Computed values

* Pb2CdSnTe4 [Cccm]: r2SCAN longest distance from Sn to its first shell of neighbours 3.190 Å
* SnBr2 [Pnma]: r²SCAN+rVV10 longest distance from Sn to its first shell of neighbours 3.751 Å
* Cu4ZnCdSn2S8 [C2], +2% biaxial strain in the (001) plane: HSE06 longest distance from Sn to its first shell of neighbours 2.453 Å, strain normal to the (001) plane -1.525 %
* Pb4SnSe2Te3 [Imm2, orthorhombic]: HSE06 longest distance from Sn to its first shell of neighbours 3.193 Å
* Ba3Zn2Sn4 [C2/m, monoclinic], +2% (001) biaxial strain: r2SCAN longest distance from Sn to its first shell of neighbours 2.935 Å, strain normal to the (001) plane -0.934 %
* SnGeSi4N8 [Pm, monoclinic], +0.5% [100] uniaxial strain: r2SCAN longest distance from Sn to its first shell of neighbours 2.019 Å
* Ag4CdHgSn2S4Se4 [P1, triclinic], external pressure of 2 GPa: HSE06 longest distance from Sn to its first shell of neighbours 2.531 Å, change in volume -3.599 %
* α-PbO2-type SnO2 [Pbcn], -1.2% uniaxial strain along [001]: HSE06 longest distance from Sn to its first shell of neighbours 2.110 Å, mean transverse strain 0.390 %
* SrSn3Ti4O12 [Amm2, orthorhombic], external pressure of 12 GPa: r2SCAN longest distance from Sn to its first shell of neighbours 2.425 Å, change in volume -13.07 %
* Sn4Ge4SeSTe6 [Pm, monoclinic], -2% (001) biaxial strain: HSE06 longest distance from Sn to its first shell of neighbours 3.446 Å, strain normal to the (001) plane 2.824 %
* Pb5Ge2Sn3 [Imm2]: r2SCAN longest distance from Sn to its first shell of neighbours 2.912 Å
* SnGe3Se3Te [Pm, monoclinic], -1.2% (001) biaxial strain: r²SCAN+rVV10 longest distance from Sn to its first shell of neighbours 2.901 Å, strain normal to the (001) plane 0.620 %
* ordered Sn0.6Ge0.4 [Imm2, orthorhombic]: r2SCAN longest distance from Sn to its first shell of neighbours 2.827 Å
* SnS [P21/m], -1% biaxial strain in the (001) plane: r²SCAN+rVV10 longest distance from Sn to its first shell of neighbours 3.155 Å, strain normal to the (001) plane 0.616 %
* YCuSnS3 [P21/m, monoclinic], -1.5% (001) biaxial strain: HSE06 longest distance from Sn to its first shell of neighbours 2.705 Å, strain normal to the (001) plane 1.095 %
* PbSnO3 [C2/m, monoclinic], -0.75% (001) biaxial strain: r²SCAN+rVV10 longest distance from Sn to its first shell of neighbours 2.161 Å, strain normal to the (001) plane 0.563 %
* C14H14I6Sn [Cc], at 3 GPa: r2SCAN longest distance from Sn to its first shell of neighbours 2.944 Å, change in volume -19.29 %
* ordered Sn0.5Ge0.5 [C2/m, monoclinic], -1.6% (001) biaxial strain: r2SCAN longest distance from Sn to its first shell of neighbours 2.828 Å, strain normal to the (001) plane 1.102 %
* Si8Ge3C3Sn2 [Pm, monoclinic], external pressure of 3 GPa: r2SCAN longest distance from Sn to its first shell of neighbours 2.583 Å, change in volume -2.769 %
* Cu4ZnHgSn2Se6Te2 [Cm, monoclinic], +3% [010] uniaxial strain: r2SCAN longest distance from Sn to its first shell of neighbours 2.796 Å, mean transverse strain -0.982 %
* ordered Si0.5Ge0.375Sn0.125 [Pmm2, orthorhombic], +4.5% (010) biaxial strain: r2SCAN longest distance from Sn to its first shell of neighbours 2.624 Å, strain normal to the (010) plane -1.534 %
* Ni2AgSn [Ama2, orthorhombic], external pressure of 8 GPa: r2SCAN longest distance from Sn to its first shell of neighbours 2.812 Å, change in volume -4.785 %
* AuCu3Sn4 [C2/m, monoclinic], -1.6% (100) biaxial strain: r2SCAN longest distance from Sn to its first shell of neighbours 2.792 Å, strain normal to the (100) plane 1.172 %
* Sn5STe4 [Imm2], -1.5% biaxial strain in the (100) plane: r2SCAN longest distance from Sn to its first shell of neighbours 3.642 Å, strain normal to the (100) plane 0.886 %
* SnPbCd2Br4I4 [P-1, triclinic], +2.25% (100) biaxial strain: r²SCAN+rVV10 longest distance from Sn to its first shell of neighbours 3.185 Å, strain normal to the (100) plane -1.175 %
* Pb4Sn3S6Se [Cm, monoclinic], external pressure of 4 GPa: PBEsol longest distance from Sn to its first shell of neighbours 2.913 Å, change in volume -5.894 %
* Ru6In5Sn [Cmmm, orthorhombic], -1% (001) biaxial strain: r2SCAN longest distance from Sn to its first shell of neighbours 2.740 Å, strain normal to the (001) plane 1.079 %
* SnPSe [Pnna, orthorhombic], -2% (001) biaxial strain: r²SCAN+rVV10 longest distance from Sn to its first shell of neighbours 2.565 Å, strain normal to the (001) plane 2.301 %
* Hf2Ti2SnS10 [C2/m], at 4 GPa: r²SCAN+D3(BJ) longest distance from Sn to its first shell of neighbours 2.560 Å, change in volume -8.259 %
* PdSn [Pnma]: r2SCAN longest distance from Sn to its first shell of neighbours 2.820 Å
* NbSn2 [Fddd, orthorhombic], external pressure of 2 GPa: r2SCAN longest distance from Sn to its first shell of neighbours 3.634 Å, change in volume -1.822 %
* Sr3SnTe4 [Pmm2, orthorhombic], +2% [001] uniaxial strain: HSE06 longest distance from Sn to its first shell of neighbours 3.645 Å, mean transverse strain -0.511 %